Q: What does r2SCAN give for an O atom (of a hydroxyl; neighbours Zn at 2.04 Å (which has 4 O), Zn at 2.08 Å (4 O), Ga at 2.17 Å (3 O); H at 0.979 Å; 0.98 Å from the defect) at interstitial H (charge -1; as a hydroxyl; nearest metals Zn at 2.4 Å, Zn at 2.5 Å, Ga at 2.5 Å, Zn at 2.9 Å and Zn at 3.1 Å) in amorphous InGaZnO₄ generated with a cooling rate of 270 K/ps (remark: not checked against measurements; a learned potential made the glass; metals trap two of the electrons, and in HSE06 such forms are almost never as stable as charge +1; without the cell's charged background, about 0.2 eV higher per unit of positive charge; with the core hole its sign may differ)?
A: The O 1s binding energy shift without final-state effects, relative to the O average in the defect-free film is 1.06 eV and the O 1s binding energy shift in the initial-state approximation, relative to the same atom without the defect is 1.59 eV.